Computed values

1. aqueous oxidation of the Si-C bond of Si(OH)3-CH3 (a cluster model of a low-k organosilicate) by H2O2 with F⁻, 1 mol dm⁻³ preassociated etchant, 3 further water molecules treated explicitly, oxidation in more than one elementary step: ωB97M-V/SMD//B3LYP-D4 (remark: this method missed its lab check) ΔEel(separated reactants → reactant complex) -57.1 kJ/mol, electronic energy change from the isolated reactants to the first TS (silicon–oxygen bond formation and hydrogen transfer) 22.3 kJ/mol, relative electronic energy of the adduct intermediate (separated reactants set to zero) 10.2 kJ/mol, electronic energy change from the isolated reactants to the product complex -386.9 kJ/mol
2. bare W(110), reaction HfCp(NMe2)3 → C11H22HfN3* + H* (by C-H scission; HfCp(NMe2)3 = (cyclopentadienyl)tris(dimethylamido)hafnium) at a full inhibitor layer of benzaldehyde (bound by benzaldehyde → C7H5O* + ½ H2; 2.0 per nm²), 1.48 nm² cell, gas at 10 Pa: transition-state theory on r²SCAN+rVV10 (remark: not checked against measurements; a product has no bond to the surface, and might desorb; an unconfirmed saddle; with estimated vibrations) log10 of the backward rate constant (s⁻¹) at 250 °C 6.9
3. Ru(0001)-(2×2) with 0.25 ML of O in hcp sites, intact adsorbed trisilylamine, adsorption density 0.99 nm⁻²: r²SCAN on r²SCAN+rVV10 geometries (remark: at best metastable, as a reacted form is lower) post-adsorption work function φ 4.41 eV
4. Ni_Mo point defect in suspended monolayer 2H-MoTe2: rev-vdW-DF2 (remark: such values missed their lab check) transition level ε(2+/1+) measured from the VBM -0.44 eV, transition level ε(2+/1+) measured down from the CBM 1.54 eV, vacuum-aligned ε(+2/+1) -5.52 eV, transition level ε(1+/0) measured from the VBM 0.10 eV, transition level ε(1+/0) measured down from the CBM 1.01 eV, vacuum-aligned ε(+1/0) -4.98 eV
5. substitutional Ir on the Mo site in amorphous MoN, unweighted average over sites: r²SCAN (remark: not checked against measurements; a learned potential made the glass) E_sub (vs. bulk Ir and bulk Mo) 2.01 eV
6. amorphous In-Ga-Zn oxide (In:Ga:Zn = 3:1:1), Zn atom (bonded to 4 O at 1.90 to 2.13 Å), defect-free, quenched sample 3: r²SCAN with semicore states (remark: such values missed their lab check; a learned potential made the glass; the sign means little, as η is near 1) ⁶⁷Zn quadrupolar coupling constant C_Q 34.6 MHz
7. reaction [TiO(H2O)5]²⁺ + C2H2O4 ⇌ [TiO(C2H2O4)(H2O)4]²⁺ + H2O in aqueous solution, ligand, in any protonation state: oxalate: ωB97M-V/SMD//B3LYP-D4 with 12 explicit outer waters plus a DLPNO-CCSD(T) correction found without them (remark: not checked against measurements, and ωB97M-V/SMD's mean absolute error on binding constants is 1.8 log units; a structure keeps a stray imaginary mode) logarithmic equilibrium constant log K at 25 °C 0.8
8. isolated neutral N–V atom pair, positive sign corresponds to δ+ on V, lowest electronic state obtained: scalar-relativistic r²SCAN net electric dipole at a pair distance of 0.8 Å -3.11 D, net electric dipole at a pair distance of 0.9 Å -2.53 D, net electric dipole at a pair distance of 1 Å -1.64 D, net electric dipole at a pair distance of 1.1 Å -0.57 D, net electric dipole at a pair distance of 1.2 Å 0.51 D, net electric dipole at a pair distance of 1.3 Å 1.48 D
9. GaN(0001) with three F for every four top Ga atoms and adsorbed SiH4, coverage 0.95 per nm², reacted: split into SiH3 (on F) and H (on Ga), 1 Si-H bond opened: rev-vdW-DF2//r²SCAN+rVV10 (remark: not checked against measurements; the slab has an unscreened polarization field; other products may be lower) adsorption energy of the reacted state relative to the gas-phase molecule (negative if exothermic) -1.20 eV
10. gas-phase ligand-exchange reaction ZrF4 + Al(C2H5)3 → Zr(C2H5)F3 + Al(C2H5)2F: ωB97X-D3(BJ) ΔSr(T = 298 K, P = 1 bar) 35.2 J/(mol K), reaction zero-point energy change ΔE_ZPE -0.9 kJ/mol
11. amorphous HfO2 with 6.7 OH per 100 Å² of surface, reaction MoOF4 → MoOF3* + F*, lateral cell area 1.19 nm², under 10 Pa of gas: transition-state theory on ωB97M-V//r²SCAN+rVV10 (remark: r2SCAN+rVV10 missed its lab check on sticking probabilities; a higher saddle may lie on the way; includes a rearrangement of the surface; one patch of a glass that a learned potential made; other bonds change too; the adsorbed molecule has a nearly broken bond; the product can fall back, so it assumes a further step that takes 1 s) common logarithm of the net per-site reaction rate in s⁻¹ at 150 °C, competition from other reactions ignored -1.0, common logarithm of the net per-site reaction rate in s⁻¹ at 250 °C, competition from other reactions ignored -0.9, common logarithm of the net per-site reaction rate in s⁻¹ at 350 °C, competition from other reactions ignored -0.9, common logarithm of the net per-site reaction rate in s⁻¹ at 450 °C, competition from other reactions ignored -0.8
12. (O2)_i in amorphous In–Ga–Zn–O (In:Ga:Zn = 2:1:1), site bordering a void, geometry at charge 0: spin-triplet O2, both O atoms without metal bonds: DD-PBE0 (remark: a learned potential made the glass; not checked against measurements, and a related check on crystals missed; one site in one model) effective correlation energy U 0.46 eV